First-principles data

We ran HSE06 on r2SCAN geometries on the metal atom (of those within 4 Å) whose 1s level changes most at interstitial H (charge +1) in amorphous InGaZnO4 (cooled at 3 K/ps) (remark: such values missed their lab check; a learned potential made the glass; some sites include a lasting rearrangement of the glass) and found that its gallium-71 quadrupolar coupling magnitude C_Q averaged across 5 sites where the atom is gallium is 16.2 MHz, its lowest gallium-71 quadrupolar coupling magnitude C_Q across 5 sites where the atom is gallium is 3.4 MHz, its ⁷¹Ga nuclear quadrupole coupling constant C_Q (largest absolute value, 5 sites with Ga in that position) is 34.4 MHz and its standard deviation (1σ) of the magnitude of the ⁷¹Ga quadrupolar coupling constant C_Q over 5 sites where that atom is Ga is 11.7 MHz.
We ran rev-vdW-DF2//r2SCAN+rVV10 on the reaction Cl* + H* → HCl(g) (recombinative desorption) at facing atoms of two dimer rows (Si-Cl and Ge-H) on otherwise clean Si(001)-2×1 (2.36 nm² cell) (remark: not checked against measurements; a state with two lone dangling bonds may have a lower, spin-polarized form) and found that its reaction energy to the separated products is 1.77 eV, its E_rxn, adsorbed final state, no desorption is 1.41 eV and its energy needed to release the adsorbed product into the gas phase is 0.37 eV.
When the gas-phase reaction Li(allyl) → Li + allyl is calculated with CCSD(T)//PBE0-D3(BJ) (remark: not checked against measurements; the program warned about an electronic state), the bond dissociation enthalpy (BDE) at 298 K is 211.8 kJ/mol.
When Gd-doped wurtzite AlN with Gd on 33.3% of cation sites ((0001) film at -1% biaxial strain, one quasi-random Al32Gd16N48 cell, lowest unconstrained path found for polarization reversal in 48 formula units) is calculated with DFT (PBEsol) (remark: not checked against measurements), the ΔE_sw (switching barrier) is 23.5 meV per formula unit.
When a Zn_Si center in 4H-silicon carbide (space group P6₃mc) (4H polytype, charge 0, spin 1, on the hexagonal site of Si, about Cs symmetry, nucleus: Zn with 4 C at 1.96 to 2.12 Å, part of the defect, 2.12 Å from the atom with the most spin) is calculated with HSE06 hybrid DFT (remark: the isotropic part lacks core polarization), the smallest-magnitude principal value of the ⁶⁷Zn hyperfine tensor is -38.0 MHz, the middle ⁶⁷Zn A-tensor principal value (ordered by magnitude) is -38.3 MHz and the ⁶⁷Zn A-tensor principal value (largest by magnitude) is -56.0 MHz.
When the surface reaction HCl(ads) → Cl(ads) + H(ads) on tetragonal MoSi₂(112) (Si-terminated, F precoverage 9.7 nm⁻²) (1.24 nm² cell) is calculated with rev-vdW-DF2 (remark: this method missed its lab check on clean surfaces' barriers; the surface itself rearranges; may include a further rebuilding of the surface), the activation energy (E_a) relative to the adsorbed reactant state is 0.57 eV and the ΔΔE_TS (covered − clean, each vs. gas phase) is 0.33 eV.
When the etch step (*Si)Si(OH)3 + HF(g) → *SiH + SiF(OH)3(g) (HF breaking the last Si-Si back bond) on H-terminated Si(111) (one H per surface Si atom) (1.15 nm² cell) is calculated with r2SCAN+rVV10 (remark: its k-points omit Γ, so the gap may be too wide), the calculated energy gap E_g of the thin slab with its surface states prior to the reaction is 1.43 eV, the calculated transition-state bandgap of the thin slab with surface states is 1.44 eV and the calculated gap between the highest occupied and lowest unoccupied levels of the thin slab, surface states included, after the step and loss of any gaseous product is 1.43 eV.
When the gas-phase reaction Nb((CH3)3CN)(N(CH3)2)3 → Nb((CH3)3CN)(CH3NCH2)(N(CH3)2) + HN(CH3)2 is calculated with RPBE//PBE0-D3(BJ) (remark: not checked against measurements), the reaction enthalpy Δ_rH at T = 298 K is 174.0 kJ/mol.
When the gas-phase dissociative ionization e⁻ + SiCl2(NEtMe) → SiCl(NEtMe) + Cl⁺ + 2 e⁻ is calculated with r2SCAN-D4//ωB97X-D3(BJ) (remark: not checked against measurements), the thermochemical onset at 0 K is 16.00 eV.
When an In atom (bonded to 5 O at 2.11 to 2.27 Å) in amorphous 3:1:1 indium-gallium-zinc oxide (defect-free, quenched sample 1) is calculated with r2SCAN with semicore states (remark: such values missed their lab check, which had only other elements; a learned potential made the glass), the ¹¹⁵In C_Q is -126 MHz.
When the reaction O-H* + O-Hf(NMe2)3* → (O)2Hf(NMe2)2* + HNMe2 (later ligand exchange; following O-H* + Hf(NMe2)4 → O-Hf(NMe2)3* + HNMe2; the grafted Hf is bonded to two O and one OH of the surface) on m-HfO₂(001) surface hydroxylated with 7.6 bridge-bonded OH per nm² (1.06 nm² cell) is calculated with transition-state theory on HSE06-D3(BJ)//r2SCAN+rVV10 (remark: r2SCAN+rVV10 missed its lab check on barriers), the base-10 logarithm of the barrier-crossing rate constant in s⁻¹ at 100 °C is 8.3, the base-10 logarithm of the barrier-crossing rate constant in s⁻¹ at 200 °C is 9.4, the base-10 logarithm of the barrier-crossing rate constant in s⁻¹ at 300 °C is 10.0 and the base-10 logarithm of the barrier-crossing rate constant in s⁻¹ at 400 °C is 10.5.
We ran r2SCAN meta-GGA on a Ga atom (bonded to 5 O; 3.78 Å from the defect) at an O vacancy (charge 0; the missing O was bonded to 1 In and 2 Ga; nearest metals Ga at 1.5 Å, Ga at 1.6 Å, In at 2.3 Å, In at 3.5 Å and Ga at 3.6 Å) in amorphous indium-gallium oxide (1:1 In:Ga) (remark: not checked against measurements; a learned potential made the glass; includes a lasting rearrangement of the glass; with the core hole its sign may differ) and found that its initial-state Ga 1s binding energy relative to the average for gallium in the defect-free film is -0.24 eV and its Ga 1s BE shift (initial state only, same atom, defective minus pristine) is -0.06 eV.
When adsorbed CO on Si-terminated IrSi(011), with lattice axes ordered b < a < c (1.57 nm² cell) is calculated with optB88-vdW//rev-vdW-DF2 (remark: not checked against measurements; the surface itself rearranges; a forced packing, past saturation), the average adsorption energy per adsorbate at a coverage of 14.0 nm⁻² (negative if bound) is -0.65 eV.
When GaCl3 adsorbed on a full inhibitor layer of (dimethylamino)trimethylsilane (bound by SiMe3(NMe2) + H* → SiC3H9* + C2H7N; 2.7 per nm²), less one molecule per cell, on amorphous Al2O3 with 7.2 OH per nm² (1.11 nm² cell) is calculated with transition-state theory on HSE06-D3(BJ)//r2SCAN+rVV10 (remark: not checked against measurements; one patch of a glass that a learned potential made; the slab has a lower form; with estimated vibrations), the Arrhenius parameter E_a of molecular desorption at 250 °C is 2.15 eV, the decadic logarithm of the molecular desorption rate constant in s⁻¹ at 150 °C is -7.2, the decadic logarithm of the molecular desorption rate constant in s⁻¹ at 250 °C is -2.3 and the decadic logarithm of the molecular desorption rate constant in s⁻¹ at 350 °C is 1.1.
When a free-standing (111) slab, 0.62 nm thick, of copper (Cu) (space group Fm3̄m) (3 atomic layers) is calculated with PBEsol on rescaled r2SCAN geometries, the N(E_F) is 0.366 states/(eV atom).
We ran PBE0-D3(BJ)//ωB97X-D3(BJ) on the dissociative attachment process e + SiBr₃I → Br + SiBr₂I⁻ in the gas phase (remark: not checked against measurements) and found that its thermochemical onset at 0 K is 0.58 eV.
We ran B3LYP-D4/C-PCM on the third intermediate in the aqueous cleavage of the Si-N bond of Si(NH2)3-NHSi(CH3)3 (a cluster model of SiCN) by HF2⁻ (3 further explicit waters, etchant at 1 mol/L, associative path; at this point: adduct) and found that its Si–N distance to the leaving group is 2.038 Å, its new Si–F bond length is 1.732 Å and its angle between the newly bound group and the leaving group at the reaction center is 178 degrees.
We ran transition-state theory on HSE06-D3(BJ)//r2SCAN+rVV10 on the reaction RuCpEt(CO)2 → C9H9O2Ru* + H* (by C-H scission; RuCpEt(CO)2 = dicarbonyl(cyclopentadienyl)(ethyl)ruthenium) on Cu₂O(100) surface bearing 5.6 bridging OH groups per nm², representing the native oxide of copper (1.43 nm² cell, gas at 10 Pa) (remark: r2SCAN+rVV10 missed its lab check on sticking probabilities; a by-product's leaving isn't counted; the product can fall back, so it assumes a further step that takes 1 s; with estimated vibrations) and found that its log10 of the site-normalised net rate (s⁻¹) at 150 °C, parallel reactions not considered is -6.7, its log10 of the site-normalised net rate (s⁻¹) at 250 °C, parallel reactions not considered is -5.9, its log10 of the site-normalised net rate (s⁻¹) at 350 °C, parallel reactions not considered is -7.0 and its log10 of the site-normalised net rate (s⁻¹) at 450 °C, parallel reactions not considered is -7.9.
When the addition reaction WOCl₄ + BCl₃ → W(BCl₂O)Cl₅ in the gas phase is calculated with ωB97M-V//ωB97X-D3(BJ) (remark: not checked against measurements), the singlet TS enthalpy at 298 K with respect to the isolated reactants (step 1 of 2) is 48.8 kJ/mol.
We ran r2SCAN+rVV10 on wurtzite AlN alloyed with Mg and Ti at 12.5% and 12.5% of the cation sites, respectively (stress-free, one quasi-random Al36Mg6Ti6N48 cell) and found that its static dielectric constant perpendicular to c at fixed strain is 8.96 and its low-frequency dielectric constant for E ∥ c, clamped cell is 11.41.
We ran RPBE on the V solute–vacancy exchange jump into a neighboring Ir site of iridium (Ir) (space group Fm3̄m) (2.72 Å jump with fractional vector 0, 0.5, 0.5) (remark: not checked against measurements; not relaxed in its magnetic state) and found that its migration barrier is 1.97 eV.
When dissociation of adsorbed cyclo[CH(O)CHCHCHCHCH] into cyclo[CCH(O)CHCHCHCH]* and H* on Ru(101̄1) is calculated with rev-vdW-DF2 (remark: not checked against measurements), the surface reaction energy ΔE, each adsorbate in its own cell is 0.06 eV.
We ran r2SCAN+rVV10 on Na adatom on free-standing 1L 1H-WS₂ with one top-face S atom exchanged for O (where it lands from below) and found that its QTAIM charge of Na is 0.91 e and its shortest sodium–sulfur distance is 2.75 Å.
When gaseous NbO(OMe) (name: methoxooxoniobium) is calculated with r2SCAN-D4//ωB97X-D3(BJ) (remark: not checked against measurements), the IE_v is 7.17 eV, the adiabatic ionisation energy is 6.94 eV and the vertical first electron affinity is 0.76 eV.
We ran ωB97M-V//ωB97X-D3(BJ) on the gas-phase dissociative electron attachment e⁻ + AlMe2(SH) → AlMe(SH) + CH3⁻ (remark: not checked against measurements) and found that its thermochemical onset at 0 K is 3.56 eV.
We ran PBEsol on rescaled r2SCAN geometries on a free-standing (100) slab, 0.24 nm thick, of intermetallic PtAl (space group P2₁3) (2 atomic layers, both faces Al/Pt-terminated and cut 0.92 Å above the next Al/Pt layer, 300 K, current along the more conductive in-plane <100> axis) (remark: not checked against measurements) and found that its ballistic conductance per unit width is 4.21 G₀/nm, its G_ballistic/A is 1.34 ×10¹⁵ S/m², its ratio of ballistic conductance per cross-sectional area to that of the bulk is 6.42 and its fraction of bulk conductivity at the same constant scattering time is 10.8.
We ran PBE0-D3(BJ)//ωB97X-D3(BJ) on the gas-phase dissociation C6F12O → CF3CFC(O)CF(CF3)2 + F (parent molecule: perfluoro(2-methyl-3-pentanone)) (remark: not checked against measurements) and found that its bond strength (BDE, 0 K) is 4.30 eV.
When an intermediate of the gas-phase ligand exchange WOCl4 + Al(N(CH3)2)3 → WO(N(CH3)2)Cl3 + Al(N(CH3)2)2Cl (singlet, with both the old and the new bonds) is calculated with ωB97X-D3(BJ) (ωB97X-V for some structures), the ΔS(298 K, 1 bar) relative to separated reactants is -195.5 J/(mol K).
We ran HSE06 (relaxed in HSE06) on N on O's site in amorphous In-Ga-Zn oxide (In:Ga:Zn = 1:1:2) (at an O site originally bonded to Ga at 1.83 Å, Zn at 1.95 Å, Zn at 1.97 Å, Zn at 2.05 Å) (remark: a learned potential made the glass; not checked against measurements, and a related check on crystals missed; one site in one model) and found that its trap depth E_c − E_t (0/+1) is 1.57 eV, its trap depth E_c − E_t (−1/0) is 1.29 eV, its trap level E_t − E_v (−1/+1) is 1.21 eV, its trap level E_t − E_v (0/+1) is 1.07 eV and its trap level E_t − E_v (−1/0) is 1.35 eV.
When a pair of neutral Na and Zr atoms in vacuum (lowest electronic state found, spin-unrestricted) is calculated with scalar-relativistic r2SCAN (remark: spin-contaminated, so the true ground state's may differ), the N_α − N_β at R = 2.6 Å is 3 and the N_α − N_β at R = 2.8 Å is 3.
When an O atom (bonded to 1 In, 2 Ga and 1 Zn; 3.17 Å from the defect) at interstitial H (charge +1; as a hydroxyl; nearest metals Ga at 2.3 Å, Zn at 2.5 Å, In at 2.7 Å, Ga at 2.7 Å and Zn at 2.8 Å) in amorphous 2:1:1 indium-gallium-zinc oxide is calculated with LAK on r2SCAN geometries (remark: such values missed their lab check; a learned potential made the glass), the C_Q (e²qQ/h) of ¹⁷O is 2.68 MHz.
We ran r2SCAN+rVV10 on a free-standing (001) slab of polar orthorhombic (Pca21) HfO₂ with 6 cation layers (polar axis c, 1×2 cell, with 2 × (OH⁻ added on the positive face and H⁺ added on the negative face), doped with 1 Mg for Hf and 1 O vacancy per 52 Å² cell, dopants in the outermost cation layer at the polarization's negative face) (remark: this method missed its lab check; the doped film is only metastable with the dopants in the middle) and found that its segregation energy from the film's middle (negative if favorable) is -1.120 eV per Mg.